| compound | space group | case | functional | remark | smallest-magnitude principal value of the ²⁹Si hyperfine tensor [MHz] | ²⁹Si principal hyperfine coupling constant (intermediate in magnitude) [MHz] | largest-magnitude principal value of the ²⁹Si hyperfine tensor [MHz] |
|---|---|---|---|---|---|---|---|
| zinc-blende SiGe | No. 216 | defect pair of Ga incorporated on the Si sublattice and H in an interstitial position (Ga_Si–H_i), an ordered alloy, charge -1, spin 1/2, about Cs symmetry, nucleus: Si with 1 H at 1.58 Å and 3 Ge at 2.37 Å, with the most spin | HSE06 hybrid DFT | this charge is never the stable one; probably depends on the cell's size; the isotropic part lacks core polarization | -60.0 | -60.0 | -111 |
| diamond cubic silicon | No. 227 | defect pair of a substitutional Zn atom and Li in an interstitial position (Zn_Si–Li_i), charge 0, spin 1/2, about C1 symmetry, nucleus: Si with 4 Si at 2.35 to 2.36 Å, 3.81 Å from the atom with the most spin | HSE06 hybrid DFT | probably depends on the cell's size; the isotropic part lacks core polarization | -3.10 | -3.26 | -13.7 |
| beta-gallium oxide | - | defect pair of Mg incorporated on the Ga sublattice and Si incorporated on the Ga sublattice (Mg_Ga–Si_Ga), charge +1, spin 1/2, on the Ga site with 4 O at a mean 1.84 Å and the Ga site with 6 O at a mean 2.00 Å, about C1 symmetry, nucleus: Si with 4 O at 1.64 to 1.66 Å, part of the defect, 4.48 Å from the atom with the most spin | HSE06 hybrid DFT | the isotropic part lacks core polarization | 0.25 | 0.28 | -0.39 |
| 4H-silicon carbide | - | defect pair of Ga incorporated on the Si sublattice and Ga incorporated on the Si sublattice (Ga_Si–Ga_Si), 4H polytype, charge -1, spin 1/2, on the hexagonal site of Si and the hexagonal site of Si, about Cs symmetry, nucleus: Si with 4 C at 1.83 to 1.89 Å, 1.83 Å from the atom with the most spin | HSE06 hybrid DFT | the isotropic part lacks core polarization | 19.4 | 20.0 | 20.1 |